First-principles data

crystal; system; functional; remark; C 1s core-level binding energy (CLBE, from the surface's pre-adsorption vacuum level, aligned to one measured peak) [eV]
Si(100)-(2×1):H,OH with one of each on every dimer and all OH along the same edge of the row; "C atom (in CH2O2; bonded to H and 2 O, and to Si of the surface) of reacted HCOOH (inserted into a surface Si-Si bond), adsorbed at an areal density of 0.85/nm²"; PBEsol ΔSCF on r²SCAN+rVV10 geometries; other products may be lower; 291.59
hydroxyl-terminated α-Al2O3(0001) at a bridging OH coverage of 15.3 nm⁻²; "C atom (in C10H14IrO4; bonded to H and 2 C; C-C 1.39 to 1.42 Å) of the adsorbed product of the step O-H* + Ir(acac)3 → O-Ir(acac)2* + Hacac, adsorbed at an areal density of 0.73/nm²"; r²SCAN ΔSCF on r²SCAN+rVV10 geometries; "its lab check passed, but had no case like this; the product may have lower forms"; 287.99